DFT results

- rhombohedral BaCo$_{2}$(AsO$_{4}$)$_{2}$(0001) surface in R$\bar{3}$, rhombohedral, top layer half a layer of Ba, then O, from the bulk band edges: HSE06 CBM depth below vacuum 1.23 eV
- monoclinic Be$_{2}$Ge$_{2}$As$_{3}$P(11$\bar{1}$) surface in C2, monoclinic, top layer As, then BeGe, from the bulk band edges: r2SCAN CBM depth below vacuum 4.24 eV
- ferroelectric BaAl$_{2}$O$_{4}$(0001) surface, top layer 4 Al, then 3 O, from the bulk band edges: HSE06 CBM depth below vacuum 1.58 eV
- monoclinic CaSi(PO$_{4}$)$_{2}$(112) surface in C2/m, monoclinic, top layer O, then O and P, from the bulk band edges: HSE06 CBM depth below vacuum 2.14 eV
- rhombohedral Co$_{3}$Sb$_{4}$O$_{6}$F$_{6}$(10$\bar{1}$1) surface in R3, rhombohedral, top layer F (out of OF), then F, from the bulk band edges: HSE06 CBM depth below vacuum 3.48 eV
- HgCdS2 in Pmn21, (010) surface, ending in half a plane of HgS over CdS, from the bulk band edges: r²SCAN+rVV10 CBM depth below vacuum 5.84 eV
- CaBiO2F in P21/m, (001) surface, ending in Bi over O, from the bulk band edges: HSE06 CBM depth below vacuum 1.50 eV
- monoclinic Bi$_{2}$O$_{2}$(SO$_{4}$) in C2/c, monoclinic, (20$\bar{1}$) slab, top layer O, then 2 O, from the bulk band edges: r2SCAN CBM depth below vacuum 3.37 eV